DFT results

According to rev-vdW-DF2//r²SCAN+rVV10, the reaction Zr(tfac)2* + 2 F* → Zr vacancy + ZrF2(tfac)2(g) (tfac = trifluoroacetylacetonate) at a top Zr atom (originally bonded to 6 F; already out on the surface, 6.4 Å from its lattice site) on fluorinated monoclinic ZrO2(-111), with 18.0 F per nm² (in a rebuilt form of the surface, 1.33 nm² cell) (remark: not checked against measurements; crowded by its periodic images; the surface has many rebuilt forms, and lower ones may exist; the surface is metastable, as it has a lower form) has an E_des of the etch product of 2.92 eV.
At the rev-vdW-DF2//r²SCAN+rVV10 level, the reaction Cd(Me2amd)* + F* → Cd vacancy + CdF(Me2amd)(g) (Me2amd = N,N'-dimethylacetamidinate) at a top Cd atom (originally bonded to 7 F) on CdF₂(111) surface (surface area of 1.50 nm² per cell) (remark: not checked against measurements; a state may be metastable) shows an E_des of the etch product of 3.52 eV.
According to r²SCAN+rVV10, the reaction Pb(py)2* + 2 F* → Pb vacancy + PbF2(py)2(g) (py = pyridine) at a top Pb atom (originally bonded to 7 F) on β-PbF2(111) (1.35 nm² cell) (remark: not checked against measurements; a state may be metastable; crowded by its periodic images; the vacancy's form may be peculiar to r2SCAN+rVV10) has an E_des of the etch product of 2.63 eV.
According to r²SCAN+rVV10, the reaction Hf(en)* + 4 F* → Hf vacancy + HfF4(en)(g) (en = ethylenediamine) at a top Hf atom (originally bonded to 6 F; already out on the surface, 6.3 Å from its lattice site) on fluorinated m-HfO₂(1̄11) with 18.3 F/nm² (reconstructed surface, 1.31 nm² cell) (remark: not checked against measurements; includes a rearrangement of the surface; the surface has many rebuilt forms, and lower ones may exist; the surface is metastable, as it has a lower form) has an E_des of the etch product of 3.69 eV.
At the RPBE//r²SCAN+rVV10 level, the reaction Ti(HCOO)* + 3 F* → Ti vacancy + TiF3(HCOO)(g) at a top Ti atom (originally bonded to 4 O and 2 F) on fluorinated anatase TiO2(101), with 10.3 F per nm² (1.16 nm² cell) (remark: not checked against measurements) shows an E_des of the etch product of 0.91 eV.
At the RPBE//r²SCAN+rVV10 level, the reaction Zr(NMe2)2* + 2 F* → Zr vacancy + ZrF2(NMe2)2(g) at a top Zr atom (originally bonded to 6 F) on (1̄11) surface of β-ZrF₄ (surface area of 1.80 nm² per cell) (remark: not checked against measurements; a state may be metastable) shows an E_des of the etch product of -0.06 eV.
According to r²SCAN+rVV10, the reaction Cu(CNCH3)* + 2 Cl* → Cu vacancy + CuCl2(CNCH3)(g) at a top Cu atom (originally bonded to 4 Cl) on CuCl₂(001) surface (surface area of 1.67 nm² per cell) (remark: not checked against measurements; a lower magnetic state may exist; a structure isn't fully relaxed; another spin state is close in energy; includes a change of distant moments; its electronic state is in doubt) has an E_des of the etch product of 2.44 eV.
According to ωB97M-V//r²SCAN+rVV10, the reaction Ga(NH2)2* + F* → Ga vacancy + GaF(NH2)2(g) at a top Ga atom (originally bonded to 5 F) on 5-coordinated surface site of GaF₃ (011̄2) (surface area of 2.01 nm² per cell) (remark: not checked against measurements; a state may be metastable) has an E_des of the etch product of 5.49 eV.